Calculations on a recoiling O atom in HfO2 (monoclinic baddeleyite structure, axes a < b < c, β = 99°, bonded to 3 Hf, 192-atom cell at 0 K, kicked about 3° off [100], 34° from pointing at a bonded neighbour, on a line that passes 1.1 Å from the O atom 2.8 Å ahead, one trajectory after a recoil of 27.1 eV) with HSE06 on r2SCAN geometries (remark: not checked against measurements) yield an energy stored in the relaxed damage of 5.08 eV.